Simulation summary

We ran HSE on a neutral O monovacancy (site 1 of 4) in Ge1 O8 Sn6 (space group P63mc, No. 186) (vs. pure elements, 30 atoms/cell) (remark: doubtful: it includes the strain energy of another functional's geometry) and found that its ΔE_f is 3.74 eV.